| Formula | Case | Functional | Remark | C_Q(¹⁷O) [MHz] | EFG asymmetry parameter η |
|---|---|---|---|---|---|
| InGaZnO₄ in a low-density amorphous state at 5.53 g/cm³ | O atom (bonded to 3 In and 1 Zn; 3.19 Å from the defect) at interstitial H (charge -1; as H on metal; nearest metals In at 1.8 Å, In at 2.3 Å, Ga at 3.2 Å, Zn at 3.5 Å and Ga at 3.5 Å) | r²SCAN | such values missed their lab check; a learned potential made the glass; usually not the lowest form at this charge | -1.84 | 0.69 |